Computed values

An O atom (bonded to 3 Ga; 3.97 Å from the defect) (the lower in coupling of 2 such) at interstitial H (charge -1; as a hydroxyl; nearest metals Ga at 2.4 Å, Ga at 2.6 Å, Ga at 2.6 Å, Ga at 2.7 Å and Ga at 2.8 Å) in glassy Ga2O3 was studied in HSE06 on r²SCAN geometries (remark: such values missed their lab check; a learned potential made the glass; metals trap two of the electrons; includes a lasting rearrangement of the glass), where its electric quadrupole coupling constant C_Q of the O-17 nucleus equals 4.93 MHz. Within HSE06 on r²SCAN geometries, an O atom (bonded to 2 In, 1 Ga and 1 Zn; 3.30 Å from the defect) at an O vacancy (charge 0; the missing O was bonded to 1 In, 1 Ga and 1 Zn; nearest metals In at 1.8 Å, Ga at 2.5 Å, Zn at 2.6 Å, Zn at 2.7 Å and In at 3.3 Å) in amorphous indium gallium zinc oxide with an atomic ratio of In:Ga:Zn = 3:2:1 (remark: such values missed their lab check; a learned potential made the glass; it may ionize in a larger cell) is found to have an electric quadrupole coupling constant C_Q of the O-17 nucleus of -2.71 MHz. Within r²SCAN, an O atom (bonded to 3 In and 1 Ga at 1.96 to 2.19 Å) in indium gallium oxide (amorphous, 2 In per 1 Ga) (defect-free quenched configuration #4) (remark: such values missed their lab check; a learned potential made the glass) is found to have an electric quadrupole coupling constant C_Q of the O-17 nucleus of 1.82 MHz and a quadrupole asymmetry parameter η of 0.37. Within HSE06 on r²SCAN geometries, an O atom (bonded to 2 Ga and 1 Zn; 3.65 Å from the defect) at an O vacancy holding two H (charge +2; as one H on metal and a hydroxyl; the missing O was bonded to 1 In, 1 Ga and 1 Zn; nearest metals Ga at 2.1 Å, Zn at 2.2 Å, In at 2.7 Å, Ga at 2.8 Å and Zn at 3.1 Å) in amorphous In-Ga-Zn oxide (In:Ga:Zn = 1:4:1) (remark: such values missed their lab check; a learned potential made the glass) is found to have an electric quadrupole coupling constant C_Q of the O-17 nucleus of 5.58 MHz. Within HSE06 on r²SCAN geometries, an O atom (bonded to 2 Ga and 1 Zn at 1.84 to 2.11 Å) in gallium zinc oxide (amorphous, 5 Ga per 1 Zn) (defect-free quenched configuration #7) (remark: such values missed their lab check; a learned potential made the glass) is found to have an electric quadrupole coupling constant C_Q of the O-17 nucleus of 5.18 MHz. Within r²SCAN, an O atom (bonded to 3 Ga; 2.68 Å from the defect) at an O vacancy with one H 2.9 Å away (charge -1; as H on metal; the missing O was bonded to 4 Ga; the metals nearest to the vacant site are Ga at 1.4 Å, Ga at 1.5 Å, Ga at 2.4 Å, Ga at 3.5 Å and Ga at 3.8 Å) in indium gallium oxide (amorphous, 1 In per 5 Ga) (remark: such values missed their lab check; a learned potential made the glass; metals trap two of the electrons, and in HSE06 such forms are almost never as stable as charge +1) is found to have an electric quadrupole coupling constant C_Q of the O-17 nucleus of 5.48 MHz and a quadrupole asymmetry parameter η of 0.33. An O atom (bonded to 1 In and 2 Ga; 1.86 Å from the defect) at interstitial H (charge -1; as a hydroxyl; nearest metals Ga at 2.4 Å, Ga at 2.5 Å, Ga at 2.7 Å, Ga at 2.8 Å and In at 3.2 Å) in indium gallium oxide (amorphous, 1 In per 2 Ga) was studied in LAK on r²SCAN geometries (remark: such values missed their lab check; a learned potential made the glass; it may ionize in a larger cell; metals trap two of the electrons, and in HSE06 such forms are almost never as stable as charge +1), where its electric quadrupole coupling constant C_Q of the O-17 nucleus equals -5.10 MHz. Within r²SCAN, an O atom (bonded to 1 In and 3 Zn at 1.95 to 2.20 Å) in amorphous In-Ga-Zn oxide (In:Ga:Zn = 2:1:3) (defect-free, quenched sample 4) (remark: such values missed their lab check; a learned potential made the glass) is found to have an electric quadrupole coupling constant C_Q of the O-17 nucleus of -3.38 MHz and a quadrupole asymmetry parameter η of 0.26.